Calculated properties

VMgCuO4 (#63) was studied in HSE06, where its computed smallest valence-to-conduction band separation at the same k-point equals 2.84 eV.
CaMgBeP2 (P3m1) was studied in r2SCAN, where its computed smallest valence-to-conduction band separation at the same k-point equals 2.65 eV.
FeCuF6 (#13) was studied in r2SCAN+U, where its computed smallest valence-to-conduction band separation at the same k-point equals 1.80 eV.
Within HSE06, BaCO3 (#92) is found to have a computed smallest valence-to-conduction band separation at the same k-point of 6.91 eV.
Within r2SCAN+U, BaSm2CoO5 (Immm) (remark: 4f levels left out) is found to have a computed smallest valence-to-conduction band separation at the same k-point of 2.30 eV.
Li2BaAs2 (I4/mmm) was studied in HSE06, where its computed smallest valence-to-conduction band separation at the same k-point equals 1.07 eV.
Within HSE06, Tl3Zr2Br9 (P63/m) is found to have a computed smallest valence-to-conduction band separation at the same k-point of 1.53 eV and a computed Eg (with SOC) of 1.44 eV.
Within r2SCAN, Ga2CoSe4 (#82) is found to have a computed smallest valence-to-conduction band separation at the same k-point of 1.50 eV.
Within r2SCAN, RbFeO2 (I-42d) is found to have a computed smallest valence-to-conduction band separation at the same k-point of 2.73 eV.
Within r2SCAN+D4, C5H8N2BrCl (Cmcm) is found to have a computed smallest valence-to-conduction band separation at the same k-point of 4.07 eV.
B2H6 (#12) was studied in HSE06, where its computed smallest valence-to-conduction band separation at the same k-point equals 6.50 eV.
Within HSE06, PaO2I (P-3m1) is found to have a computed smallest valence-to-conduction band separation at the same k-point of 1.57 eV.
Within HSE06, K2Y4Cu4Se9 (C2/m) is found to have a computed smallest valence-to-conduction band separation at the same k-point of 1.76 eV.
TaLuO4 (#52) was studied in r2SCANh, where its computed smallest valence-to-conduction band separation at the same k-point equals 5.71 eV, its computed Eg (with SOC) equals 5.63 eV, its density equals 9.90 g/cm³ and its energy above the convex hull of competing phases equals 6 meV atom⁻¹. In experiments on TaLuO4 (phase not stated), the density is 9.75 g/cm³.
Within HSE06, CuPt-ordered In2AsP (R3m) is found to have a computed smallest valence-to-conduction band separation at the same k-point of 0.83 eV.
Be2NaF5 (#5) was studied in HSE06, where its computed smallest valence-to-conduction band separation at the same k-point equals 9.25 eV.